the aqueous cleavage of the Si-N bond of Si(NHSiH3)2(NH2)-NH2 (a cluster model of silicon nitride) by OH⁻ with N(CH3)4⁺, 3 further explicit waters, etchant at 1 mol/L, its parts already together, associative path
functional: ωB97M-V/SMD//B3LYP-D4
remark: this method missed its lab check
ΔG of the reactant complex vs. separated reactants (25 °C): 21.6 kJ mol⁻¹
ΔG‡(TS1) vs. separated reactants (Si–O formation, 25 °C): 50.1 kJ mol⁻¹
Gibbs free energy of the first intermediate (adduct) relative to the separated reactants at 25 °C: 25.7 kJ mol⁻¹
Gibbs free energy of the second intermediate (adduct) relative to the separated reactants at 25 °C: 11.6 kJ mol⁻¹
ΔG(separated reactants → Si-N cleavage TS3) at 25 °C: 13.8 kJ mol⁻¹
G_rel of the product complex (25 °C, reference: infinitely separated reactants): -52.0 kJ mol⁻¹

aqueous cleavage of the Ge-Si bond of GeH2-Si on an edge of a ten-atom cage cut from silicon and capped with H, as on a (100) face, with Si elsewhere (a cluster model of SiGe) by HF2⁻, 3 further explicit waters, etchant at 1 mol/L, direct path with no adduct
functional: ωB97M-V/SMD//B3LYP-D4
remark: this method missed its lab check
ΔG of the reactant complex vs. separated reactants (25 °C): 26.7 kJ mol⁻¹
free-energy barrier from the separated reactants for Ge–F bond formation and Ge–Si bond cleavage with hydrogen transfer at 25 °C: 155.5 kJ mol⁻¹
G_rel of the product complex (25 °C, reference: infinitely separated reactants): 34.0 kJ mol⁻¹

aqueous cleavage of the Si-Si bond of Si(OH)3-SiH2CH3 (a cluster model of carbon-doped silicon) by HF, 3 further explicit waters, etchant at 1 mol/L, associative path
functional: ωB97M-V/SMD//B3LYP-D4
remark: this method missed its lab check
ΔG of the reactant complex vs. separated reactants (25 °C): 21.9 kJ mol⁻¹
ΔG‡(TS1) vs. separated reactants (Si–F formation, 25 °C): 55.9 kJ mol⁻¹
G(adduct intermediate) − G(separated reactants) at 25 °C: 53.0 kJ mol⁻¹
Gibbs energy at 25 °C of the second activated complex (Si–Si bond scission and 3 hydrogen transfers) taking the separated reactants as zero: 102.5 kJ mol⁻¹
G_rel of the product complex (25 °C, reference: infinitely separated reactants): -119.4 kJ mol⁻¹

Si-Si bond oxidation by H2O2 in water (silicon cluster model SiH2(SiH3)-SiH3), no further explicit waters, etchant at 1 mol/L, one-step oxidation
functional: LC-ωPBE-D3(BJ)/SMD//B3LYP-D4
remark: this method missed its lab check
ΔG of the reactant complex vs. separated reactants (25 °C): 26.2 kJ mol⁻¹
TS free energy vs. isolated reactants (2 new Si-O bonds, Si-Si and O-O cleaved) at 25 °C: 172.1 kJ mol⁻¹
G_rel of the product complex (25 °C, reference: infinitely separated reactants): -464.5 kJ mol⁻¹

the aqueous cleavage of the Ge-O bond of GeF3-OSi(OH)3 (a cluster model of a silicate of Ge) by HCl, 3 further explicit waters, etchant at 1 mol/L, its parts already together, associative path
functional: r²SCAN-D4/SMD//B3LYP-D4
remark: this method missed its lab check
ΔG of the reactant complex vs. separated reactants (25 °C): 11.1 kJ mol⁻¹
Gibbs free energy of the first intermediate (adduct) relative to the separated reactants at 25 °C: -38.1 kJ mol⁻¹
relative free energy of TS2 at 25 °C (Ge-O bond formation, separated reactants taken as zero): -19.9 kJ mol⁻¹
Gibbs free energy of the second intermediate (adduct) relative to the separated reactants at 25 °C: -36.7 kJ mol⁻¹
free energy of adduct intermediate IM3 with respect to the isolated reactants at 25 °C: -42.9 kJ mol⁻¹
relative Gibbs energy of intermediate 4 (adduct, 25 °C, separated reactants taken as zero): -24.5 kJ mol⁻¹

aqueous cleavage of the Si-Si bond of SiH-Si at a corner of a ten-atom cage cut from silicon and capped with H, as on a (111) face (a cluster model of silicon) by water (helped by NH3), 3 further explicit waters, etchant at 1 mol/L, direct path with no adduct
functional: PBE0-D3(BJ)/SMD//B3LYP-D4
remark: this method missed its lab check
ΔG of the reactant complex vs. separated reactants (25 °C): 22.9 kJ mol⁻¹
ΔG‡ relative to separated reactants at 25 °C (TS1: Si–O forming, Si–Si breaking, H transfer): 75.5 kJ mol⁻¹
ΔG(separated reactants → intermediate) at 25 °C, with the bond cleaved and a new substituent on the central atom: 68.2 kJ mol⁻¹
Gibbs energy ΔG of transition state 2 (transfer of hydrogen) relative to the infinitely separated reactants at 25 °C: 83.4 kJ mol⁻¹
G_rel of the product complex (25 °C, reference: infinitely separated reactants): 1.2 kJ mol⁻¹

Ge-Ge bond cleavage in GeH2(GeH3)-GeH3 (a cluster model of germanium) by OH⁻ in aqueous solution, 4 further explicit waters, etchant at 1 mol/L, direct path with no adduct
functional: r²SCAN-D4/SMD//B3LYP-D4
remark: this method missed its lab check
ΔG of the reactant complex vs. separated reactants (25 °C): 26.7 kJ mol⁻¹
G_rel of the first TS (Ge-O forming, Ge-Ge breaking) at 25 °C, referenced to the free reactants: 99.1 kJ mol⁻¹
ΔG(separated reactants → intermediate) at 25 °C, with the bond cleaved and a new substituent on the central atom: 86.9 kJ mol⁻¹
Gibbs energy ΔG of transition state 2 (transfer of hydrogen) relative to the infinitely separated reactants at 25 °C: 95.0 kJ mol⁻¹
G_rel of the product complex (25 °C, reference: infinitely separated reactants): 34.3 kJ mol⁻¹

Sn-O bond-breaking step in wet etching of a tin-oxo resist by aqueous H3PO4 (cluster model Sn(OH)3-OSn(OH)2CH3), 3 further explicit waters, etchant at 1 mol/L, a path on which the metal first binds the new group
functional: r²SCAN-D4/SMD//B3LYP-D4
remark: this method missed its lab check; includes the metal's uptake of water; the metal may hold too few waters; forms with a further bridge, which can be much lower, were left out
ΔG of the reactant complex vs. separated reactants (25 °C): -75.7 kJ mol⁻¹
ΔG‡(TS1) vs. separated reactants (Sn–O formation, 25 °C): -48.7 kJ mol⁻¹
G_rel of the product complex (25 °C, reference: infinitely separated reactants): -94.3 kJ mol⁻¹

the aqueous cleavage of the Ga-N bond of GaF2(H2O)-NHGa(OH)2(H2O) (a cluster model of GaN) by HF2⁻, 3 further explicit waters, etchant at 1 mol/L, a path on which the metal first binds the new group
functional: r²SCAN-D4/SMD//B3LYP-D4
remark: this method missed its lab check; includes the metal's uptake of water; the metal may hold too few waters; forms with a further bridge, which can be much lower, were left out
ΔG of the reactant complex vs. separated reactants (25 °C): -22.7 kJ mol⁻¹
ΔG‡(TS1) vs. separated reactants (Ga–F formation, 25 °C): 1.3 kJ mol⁻¹
free energy of intermediate 1 (bond not yet cleaved, new ligand other than water bound to the metal) at 25 °C with respect to the separated reactants: -36.3 kJ mol⁻¹
relative free energy of TS2 at 25 °C (Ga-F bond formation, separated reactants taken as zero): -9.0 kJ mol⁻¹
Gibbs free energy change at 25 °C from the separated reactants to the second intermediate, with the bond intact and a new non-water ligand on the metal center: -51.0 kJ mol⁻¹
G_rel of the product complex (25 °C, reference: infinitely separated reactants): -56.7 kJ mol⁻¹

aqueous cleavage of the Si-As bond of SiH2(OH)-AsH2 (a cluster model of arsenic-doped silicon) by water (helped by NH3), 3 further explicit waters, etchant at 1 mol/L, associative path
functional: PBE0-D3(BJ)/SMD//B3LYP-D4
remark: this method missed its lab check
ΔG of the reactant complex vs. separated reactants (25 °C): 9.0 kJ mol⁻¹
free energy of TS1 (Si–O formation with H transfer) relative to the isolated reactants at 25 °C: 48.4 kJ mol⁻¹
Gibbs free energy of the first intermediate (adduct) relative to the separated reactants at 25 °C: 32.5 kJ mol⁻¹
ΔG_TS2 relative to the free reactants (Si-As breaking, T = 25 °C): 35.8 kJ mol⁻¹
Gibbs free energy of the second intermediate (bond cleaved, new group on the central atom) relative to the separated reactants at 25 °C: 3.9 kJ mol⁻¹
ΔG‡ for H transfer via TS3 measured from the separated reactants at 25 °C: 14.3 kJ mol⁻¹

the aqueous cleavage of the Si-As bond of SiF3-AsH2 (a cluster model of arsenic-doped silicon) by OH⁻, 3 further explicit waters, etchant at 1 mol/L, associative path
functional: PBE0-D3(BJ)/SMD//B3LYP-D4
remark: this method missed its lab check
ΔG of the reactant complex vs. separated reactants (25 °C): 35.2 kJ mol⁻¹
Gibbs free energy of the first intermediate (adduct) relative to the separated reactants at 25 °C: -60.3 kJ mol⁻¹
ΔG_TS2 relative to the free reactants (Si-As breaking, T = 25 °C): -17.6 kJ mol⁻¹
Gibbs free energy of the second intermediate (bond cleaved, new group on the central atom) relative to the separated reactants at 25 °C: -32.1 kJ mol⁻¹
free energy of the third intermediate, with the bond cleaved and a new group attached to the centre, with respect to the isolated reactants at 25 °C: -22.9 kJ mol⁻¹
G_rel of the product complex (25 °C, reference: infinitely separated reactants): -126.3 kJ mol⁻¹

aqueous cleavage of the Si-H bond of SiH-H on an edge of a ten-atom cage cut from silicon and capped with H, as on a (100) face (a cluster model of silicon) by HF2⁻ with NH4⁺, 3 further explicit waters, etchant at 1 mol/L, its parts already together, associative path
functional: r²SCAN-D4/SMD//B3LYP-D4
remark: this method missed its lab check
ΔG of the reactant complex vs. separated reactants (25 °C): 34.9 kJ mol⁻¹
ΔG‡(TS1) relative to separated reactants (Si–F formation + 2 H transfers, 25 °C): 74.0 kJ mol⁻¹
G(adduct intermediate) − G(separated reactants) at 25 °C: 60.9 kJ mol⁻¹
Gibbs free energy of TS2 (Si–H bond cleavage with H transfer) relative to the separated reactants at 25 °C: 77.3 kJ mol⁻¹
G_rel of the product complex (25 °C, reference: infinitely separated reactants): -15.5 kJ mol⁻¹

aqueous acid hydrolysis of the Si-H bond of Si(SiH3)F2-H, a cluster model of silicon, with H3O⁺, 3 further explicit waters, etchant at 1 mol/L, associative path
functional: DLPNO-CCSD(T)/CBS//B3LYP-D4 plus ωB97M-V/SMD solvation
remark: this method missed its lab check; probably too high, as the hydronium must stay beside the bond
ΔG of the reactant complex vs. separated reactants (25 °C): 36.7 kJ mol⁻¹
Gibbs free energy of the first intermediate (adduct) relative to the separated reactants at 25 °C: 57.6 kJ mol⁻¹
Gibbs free energy of the second intermediate (adduct) relative to the separated reactants at 25 °C: 84.2 kJ mol⁻¹
G(TS3) − G(separated reactants), Si–H breaks, H transfers, 25 °C: 113.7 kJ mol⁻¹
G_rel of the product complex (25 °C, reference: infinitely separated reactants): -48.3 kJ mol⁻¹

reaction of the F⁻ anion with GeH2(SiH3)–SiH3 (model compound for SiGe) that cleaves the Ge–Si linkage in water, 1 further explicit water, etchant at 1 mol/L, direct path with no adduct
functional: ωB97M-V/SMD//B3LYP-D4
remark: this method missed its lab check; with so few waters the separated reactants lie too high, so the etchant seems too reactive
ΔG of the reactant complex vs. separated reactants (25 °C): 28.9 kJ mol⁻¹
Gibbs energy of the first transition state relative to the separated reactants (Ge-F forms, Ge-O forms and Ge-Si breaks, 25 °C): 126.0 kJ/mol
ΔG(separated reactants → intermediate) at 25 °C, with the bond cleaved and a new substituent on the central atom: 121.5 kJ mol⁻¹
Gibbs energy ΔG of transition state 2 (transfer of hydrogen) relative to the infinitely separated reactants at 25 °C: 134.0 kJ mol⁻¹
G_rel of the product complex (25 °C, reference: infinitely separated reactants): 30.7 kJ mol⁻¹

the aqueous cleavage of the Si-Ge bond of SiF3-Ge(SiH3)3 (a cluster model of SiGe) by HF, 3 further explicit waters, etchant at 1 mol/L, associative path
functional: ωB97M-V/C-PCM//B3LYP-D4
remark: this method missed its lab check
ΔG of the reactant complex vs. separated reactants (25 °C): 32.0 kJ mol⁻¹
Gibbs free energy of the first intermediate (adduct) relative to the separated reactants at 25 °C: 19.3 kJ mol⁻¹
ΔG_TS2 relative to the free reactants (Si-Ge breaking, T = 25 °C): 80.4 kJ mol⁻¹
Gibbs free energy of the second intermediate (bond cleaved, new group on the central atom) relative to the separated reactants at 25 °C: 68.3 kJ mol⁻¹
G_rel of the product complex (25 °C, reference: infinitely separated reactants): -61.2 kJ mol⁻¹

aqueous cleavage of the Si-O bond of Si(CH3)2-O in the ring Si(CH3)2O(SiH2O) (a cluster model of a low-k organosilicate) by water, 3 further explicit waters, in pure water, associative path
functional: r²SCAN-D4/SMD//B3LYP-D4
remark: this method missed its lab check
ΔG of the reactant complex vs. separated reactants (25 °C): 23.8 kJ mol⁻¹
ΔG‡(TS1) vs. separated reactants (Si–O formation, 25 °C): 31.0 kJ mol⁻¹
G(adduct intermediate) − G(separated reactants) at 25 °C: 24.8 kJ mol⁻¹
ΔG_TS2 relative to the free reactants (Si-O breaking, T = 25 °C): 45.9 kJ mol⁻¹
G_rel of the product complex (25 °C, reference: infinitely separated reactants): -86.5 kJ mol⁻¹